First-principles data

Task: estimate the DFT (PBEsol) result for Ge3Si5 (Cm).
Answer: mean distance from the Ge site to its 4 nearest neighbours 2.408 Å

Task: estimate the DFT (PBEsol) result for GeSi2O6 (C2) (remark: doubtful).
Answer: mean distance from the Ge site to its 4 nearest neighbours 1.759 Å

Task: estimate the DFT (PBE) result for Hf3GeO8 (Amm2) (on the lattice of Hf3ZrO8).
Answer: mean distance from the Ge site to its 4 nearest neighbours 1.959 Å

Q: What does DFT (PBE) give for SnGeO4 (Cc)?
A: The mean distance from the Ge site to its 4 nearest neighbours is 1.761 Å.

Q: What does DFT (PBEsol) give for TiGe2O6 (C2)?
A: The mean distance from the Ge site to its 4 nearest neighbours is 1.753 Å.

Q: What does r2SCAN meta-GGA give for GeSi7C8 (Pm)?
A: The mean distance from the Ge site to its 4 nearest neighbours is 1.951 Å.

Task: estimate the r2SCAN meta-GGA result for GeSiO4 (P2).
Answer: mean distance from the Ge site to its 4 nearest neighbours 1.737 Å

Q: What does r2SCAN meta-GGA give for Ge2Si3 (C2/m)?
A: The mean distance from the Ge site to its 4 nearest neighbours is 2.418 Å.